We ran r2SCAN meta-GGA on tetragonal HZO (I4$_{1}$md) and found that its gap slope with pressure is 14.4 meV/GPa, its calculated gap slope with log volume is -3.12 eV, its calculated least direct gap slope with log volume is -3.12 eV and its hydrostatic bulk modulus is 216 GPa.
We ran r²SCAN+rVV10 on orthorhombic Rb$_{2}$Ga$_{2}$P$_{2}$S$_{9}$ (Pmn2$_{1}$) and found that its gap slope with pressure is -105 meV/GPa, its calculated gap slope with log volume is 1.84 eV, its calculated least direct gap slope with log volume is 1.84 eV and its hydrostatic bulk modulus is 17.6 GPa.